Computed values

formula, symmetry, theory, result
Sc2Cr3Si4, P21/c, DFT-r2SCAN, Sc-site Vzz 1.23 ×10²¹ V/m²; ηQ(Sc) 0.71; absolute value of eQV_zz/h at the scandium nucleus 6.55 MHz; highest zero-field quadrupole resonance frequency of the Sc nuclei 1.33 MHz
Cu2MgLa3, P4/mmm, DFT-r2SCAN, Mg-site Vzz -0.05 ×10²¹ V/m²; ηQ(Mg) 0.00; absolute value of eQV_zz/h at the magnesium nucleus 0.221 MHz; highest zero-field quadrupole resonance frequency of the Mg nuclei 0.066 MHz; Cu-site Vzz -0.26 ×10²¹ V/m²; ηQ(Cu) 0.00
FeNa2IO6, P21/c, DFT-r2SCAN, I-site Vzz -1.00 ×10²¹ V/m²; ηQ(I) 0.63; absolute value of eQV_zz/h at the iodine nucleus 16.6 MHz; highest zero-field quadrupole resonance frequency of the I nuclei 4.67 MHz
InPTe4, P-42c, r2SCAN+rVV10, In-site Vzz -6.02 ×10²¹ V/m²; ηQ(In) 0.51; absolute value of eQV_zz/h at the indium nucleus 112 MHz; highest zero-field quadrupole resonance frequency of the In nuclei 18.3 MHz; P-site Vzz 0.46 ×10²¹ V/m²; ηQ(P) 0.74
MnMo4, I4/m, DFT-r2SCAN, Mo-site Vzz 1.55 ×10²¹ V/m²; ηQ(Mo) 0.04; absolute value of eQV_zz/h at the molybdenum nucleus 0.824 MHz; highest zero-field quadrupole resonance frequency of the Mo nuclei 0.247 MHz; Mn-site Vzz -0.10 ×10²¹ V/m²; ηQ(Mn) 0.00
PuCe2O4Te, P4/mmm, r2SCAN+U, O-site Vzz -0.75 ×10²¹ V/m²; ηQ(O) 0.09; absolute value of eQV_zz/h at the oxygen nucleus 0.462 MHz; highest zero-field quadrupole resonance frequency of the O nuclei 0.138 MHz; Te-site Vzz 1.27 ×10²¹ V/m²; ηQ(Te) 0.03
FeCo5Ga4, P4/mmm, DFT-r2SCAN, Fe-site Vzz 1.79 ×10²¹ V/m²; ηQ(Fe) 0.00
WBa5N5, C2/m, r2SCAN+rVV10, W-site Vzz 3.72 ×10²¹ V/m²; ηQ(W) 0.42
Cd3La4Li, I4/mmm, DFT-r2SCAN, Li-site Vzz -0.01 ×10²¹ V/m²; La-site Vzz -2.42 ×10²¹ V/m²; ηQ(La) 0.93; absolute value of eQV_zz/h at the lanthanum nucleus 12.1 MHz; highest zero-field quadrupole resonance frequency of the La nuclei 2.34 MHz
BaYTe2, R-3m, r2SCAN+rVV10, Te-site Vzz -1.26 ×10²¹ V/m²; ηQ(Te) 0.00
TiNi6Al5, Immm, DFT-r2SCAN, Ti-site Vzz -0.52 ×10²¹ V/m²; ηQ(Ti) 0.83; absolute value of eQV_zz/h at the titanium nucleus 3.12 MHz; highest zero-field quadrupole resonance frequency of the Ti nuclei 0.620 MHz
FeAcBaO4, I4mm, r2SCAN+U, Ac-site Vzz -14.7 ×10²¹ V/m²; ηQ(Ac) 0.00
AuK2PO4, P21/m, DFT-r2SCAN, P-site Vzz -3.71 ×10²¹ V/m²; ηQ(P) 0.79
PtPdIr, P3m1, DFT-r2SCAN, Pd-site Vzz 2.25 ×10²¹ V/m²; ηQ(Pd) 0.00; absolute value of eQV_zz/h at the palladium nucleus 35.8 MHz; highest zero-field quadrupole resonance frequency of the Pd nuclei 10.8 MHz
CuNiSc2C, P4/mmm, DFT-r2SCAN, C-site Vzz -1.10 ×10²¹ V/m²; ηQ(C) 0.00
RhLiRb2Br6, P-3m1, r2SCAN+rVV10, Rb-site Vzz 2.11 ×10²¹ V/m²; ηQ(Rb) 0.00; absolute value of eQV_zz/h at the rubidium nucleus 6.82 MHz; highest zero-field quadrupole resonance frequency of the Rb nuclei 3.41 MHz; Li-site Vzz 0.022 ×10²¹ V/m²; ηQ(Li) 0.00